Simulation summary

Crystal	Space group	System	Theory	Remark	Result
gas-phase electron-impact dissociative ionization e + TaOBr₂ → TaOBr⁺ + Br + 2e	-	-	B2GP-PLYP-D3(BJ)//ωB97X-D3(BJ)	not checked against measurements	minimum energy thermochemically required for the reaction at 0 K 12.39 eV
Ag on Pd's site beside a vacancy of Se in free-standing monolayer PdSe2 (pentagonal)	-	-	HSE	such sites, shapes and spins missed their lab check	total spin magnetization for charge state +1 0.0 Bohr magnetons; minimum Ag–Se distance for defect charge +1 2.47 Å; Ag Bader charge, charge state +1 0.39 e; total spin magnetization for charge state 0 1 Bohr magnetons; minimum Ag–Se distance for defect charge 0 2.51 Å; Ag Bader charge, charge state 0 0.38 e
bare IrO₂(110) surface	-	etch step Cl2(g) → 2 Cl (each on 1 Ir) (Cl2 breaking its Cl-Cl bond), periodic surface cell, 1.20 nm² in area	rev-vdW-DF2//r2SCAN+rVV10	not checked against measurements; the saddle may be that of another motion	intrinsic barrier from the adsorbed state 0.04 eV; ΔETS (relative to the separated reactants) -1.43 eV
gas-phase dissociative electron attachment e⁻ + In(MeCp)Me → InMe + MeCp⁻	-	-	PBE0-D3(BJ)//ωB97X-D3(BJ)	not checked against measurements	minimum energy thermochemically required for the reaction at 0 K -0.43 eV
thiophene adsorbed on dried amorphous SiO2, with strained, exposed Si and 1.4 free OH per nm²	-	non-dissociative adsorption, θ = 0.69 nm⁻²	r2SCAN+rVV10	one small patch, and a learned potential made the glass; the surface is metastable, as it has a lower form	shortest adsorbate-surface C(ads)···H(surf) contact (non-bonded) 2.17 Å
the aqueous cleavage of the Si-N bond of Si(NH2)2(OH)-NHSiH3 (a cluster model of silicon nitride) by acid hydrolysis with H3O⁺	-	3 further explicit waters, etchant at 1 mol/L, associative path	LC-ωPBE-D3(BJ)/SMD//B3LYP-D4	this method missed its lab check	ΔG(separated reactants → reactant complex) at 25 °C -17.8 kJ/mol; ΔG of TS1 for Si-O bond formation at 25 °C with respect to the separate reactants 3.0 kJ/mol; G(first intermediate, adduct) − G(separated reactants) at 25 °C -20.2 kJ/mol; Gibbs free energy of TS2 (3 H transfers) relative to the separated reactants at 25 °C -4.1 kJ/mol; ΔG(IM2) relative to isolated reactants (adduct, T = 25 °C) -67.6 kJ/mol; Gibbs energy ΔG of transition state 3 (silicon–oxygen bond formation) at 25 °C with respect to the reactants at infinite separation -18.6 kJ/mol
InGaZnO₄ in a low-density amorphous state at 5.53 g/cm³	-	O atom (neighbours In at 2.03 Å (which has 5 O), In at 2.09 Å (6 O), In at 2.16 Å (4 O); 3.35 Å from the defect) at an O vacancy (charge 0; the missing O was bonded to 3 In and 1 Ga; nearest metals In at 1.7 Å, Ga at 1.8 Å, In at 2.4 Å, In at 2.6 Å and Zn at 3.3 Å), smeared by 1 eV, energy axis anchored to the peak position measured for ZnO	r2SCAN with half a core hole	not checked against measurements; a learned potential made the glass	O K-edge XANES peak height (absolute cross section, peak 1 of 2) 1.25 Mb; O K-edge XAS intensity at the top of peak 2 of 2 (as a cross section) 0.80 Mb
one additional H atom incorporated in an amorphous WN matrix	-	in one cell, at the highest saddle of the easiest endless path, with nearby atoms N 1.42, W 1.83, W 2.03 Å away, without zero-point energy	r²SCAN	not checked against measurements; for H in metallic glasses such barriers are mostly above the measured ones; a learned potential made the glass	activation energy of permeability (per atom, from H₂ gas) 1.02 eV; diffusion activation energy 1.33 eV
gallium(III) nitride (GaN)	-	Li_Ga, N↑ − N↓ equivalent to 1 μB at q = -1 and 0 μB at q = -2	HISS	such values missed their lab check	reorganisation energy λ for q = -1, starting at the q = -2 equilibrium geometry 0.83 eV; Huang–Rhys S of the final charge state -1 after a vertical transition at the geometry of charge state -2 19; effective phonon energy ħΩ in charge state -1, along the -1/-2 configuration coordinate 39 meV; reorganisation energy λ for q = -2, starting at the q = -1 equilibrium geometry 0.92 eV; Huang–Rhys S of the final charge state -2 after a vertical transition at the geometry of charge state -1 19; effective phonon energy ħΩ in charge state -2, along the -1/-2 configuration coordinate 45 meV
wz-AlN with Sc on 50% of all cation sites, ordered into alternate cation layers along c	-	no external stress, supercell composition Al₂₄Sc₂₄N₄₈	HSE	-	c-axis longitudinal acoustic velocity with piezoelectric stiffening 8.37 km/s
a bilayer of α-In2Se3 (fourfold side down) on α-In2Se3 (fourfold side up) in AcBbA BcCaB stacking	-	under a vertical pressure of 4 GPa, sites lettered from the bottom, anions in capitals	r2SCAN+rVV10	not checked against measurements; a layer's own planes slip at some shifts, so it may keep its form only by symmetry	VBM with respect to the top-side vacuum level (at 0.30 of the way from Γ to M) -6.783 eV; wavefunction weight on layer 1 from the bottom at the valence band edge Ev 18 %; wavefunction weight on layer 2 from the bottom at the valence band edge Ev 82 %; E_CBM(Γ) − E_vac (top side) -5.824 eV; CBM weight on layer 1 from the bottom 46 %; CBM weight on layer 2 from the bottom 55 %
single Ru adatom on 1 ML pseudomorphic Ru/Rh(111)	-	-	transition-state theory on r2SCAN+rVV10 with PBEsol's prefactor	not checked against measurements; the program warned about an electronic state; functionals disagree on its spin; the slab's magnetism may be an artefact; the added element's arrangement is assumed	single-path hopping rate in the most favorable direction at 25 °C 330000 s⁻¹; single-path hopping rate in the most favorable direction at 100 °C 8.3e+06 s⁻¹; single-path hopping rate in the most favorable direction at 250 °C 3.3e+08 s⁻¹; single-path hopping rate in the most favorable direction at 400 °C 2.6e+09 s⁻¹
freestanding (1̄01)-oriented monoclinic HfO₂ (P21/c) thin film with a thickness of 8 cation layers	-	4 H₂O adsorbed on each surface per 35 Å² cell	r2SCAN+rVV10	the same calculation in HSE06 missed its lab check; some molecules are loosely bound and turn easily; sensitive to the arrangement of H; the k-mesh can miss a band edge	mean bulk-based ionization potential (IP) of the top and bottom surfaces 6.10 eV
the reaction cyclo[C(CHCH)CCHCHCHCH]* + O* → cyclo[C(CHCH)CCCHCHCH]* + OH* on Mo(321)	-	-	rev-vdW-DF2	not checked against measurements	reaction energy with each species adsorbed separately -0.19 eV
loss of a C atom from CCHCHC* to give CHCHC* + C* on an Al-terminated θ-CuAl₂(001) slab	-	-	rev-vdW-DF2	this method missed its lab check	Ea from the adsorbed reactant 1.20 eV
gas-phase reaction BH2F → BF + H2	-	-	PBE0-D3(BJ)	-	imaginary frequency of the transition state (magnitude) 1591 cm⁻¹; shortest B-H distance in the transition state (breaking bond) 1.222 Å; longest B-H distance in the transition state (breaking bond) 1.628 Å; H–H distance at the transition state (forming bond) 1.127 Å
free-standing θ-Al₂O₃(001) slab (C2/m) with 6 cation layers	-	orientation given in the axes of a 11.8 × 2.9 × 5.6 Å cell, both faces clean	r2SCAN+rVV10	not checked against measurements; it may have no barrier to the lower form; only metastable	interlayer spacing between cation layers 1 and 2 (numbered from the surface, averaged over both faces) 2.798 Å; interlayer spacing between cation layers 2 and 3 (numbered from the surface, averaged over both faces) 2.831 Å; interlayer spacing between cation layers 3 and 4 (numbered from the surface, averaged over both faces) 2.620 Å
2×1-reconstructed clean Si(001) surface at +3.0% biaxial in-plane strain	-	reaction N (adatom) + Si (top layer) → N (top layer) + Si (adatom) (an adatom's exchange into the top layer), slab model with a 2.51 nm² lateral cell	r2SCAN+rVV10	a bare dimer is flat rather than buckled in some state; on this stretched face a flat dimer may be lower	difference in zero-point energy between products and reactants (products minus reactants) -0.03 eV
N₂H₄* dissociation to NH₂NH* + H* at the (101̄5) surface of ruthenium	-	-	optB88-vdW//rev-vdW-DF2	not checked against measurements	reaction energy with each species adsorbed separately -0.52 eV
NbCl₅ adsorbed on monolayer MoS₂ (freestanding)	-	non-dissociative adsorption, θ = 0.72 nm⁻²	HSE06-D3//r2SCAN+rVV10	not checked against measurements	E_ads (negative for stable adsorption) -0.83 eV
beta-gallia	-	Au_Ga, q = +2 defects on Ga(oct) sites at 1E20/cm³, excl. free-carrier scattering, directional avg.	r2SCAN + T-matrix and Boltzmann transport	this method missed its lab check on dopants that give free carriers; the defect's scattering is probably a little low; probably a little high, from the phonon mesh	relative decrease in lattice thermal conductivity κL at 300 K 16 %; 1/κ_defective − 1/κ_pristine at 300 K 11 m K/kW
4H-SiC	P63mc	vacancy of Si next to interstitial H, 4H polytype, charge -1, spin 1, on the hexagonal site of Si, about C3v symmetry, nucleus: Si with 4 C at 1.83 to 1.90 Å, 1.83 Å from the atom with the most spin, mean of 3 alike	DD-PBE0 on HSE06 geometries	-	local spin population from Voronoi analysis 0.003 electrons
aluminium antimonide (AlSb)	-	C_Al, charge state +1, free-carrier scattering neglected	HSE06 (partly with r2SCAN force constants) + T-matrix and Boltzmann transport	the same calculation in r2SCAN missed its lab check on dopants that give free carriers; the defect's scattering is probably a little low	concentration of defects at which the phonon thermal conductivity at 300 K falls by 10% 4.8e+18 per cm³; concentration of defects at which the phonon thermal conductivity at 300 K falls by 50% 8.4e+19 per cm³
water-induced Ge–H bond scission in the GeH(GeH₃)(OH)–H cluster model of Ge in aqueous media	-	pure water, 3 explicit water molecules added, direct reaction, no adduct formed	r2SCAN-D4/SMD//B3LYP-D4	this method missed its lab check; the change with temperature is unreliable; ωB97M-V's barriers for Ge and SiGe are far above those from measured etch rates	base-10 logarithm of the per-bond Eyring rate (s⁻¹) in neat water at 80 °C -8.8; base-10 logarithm of the per-bond Eyring rate (s⁻¹) in neat water at 160 °C -6.3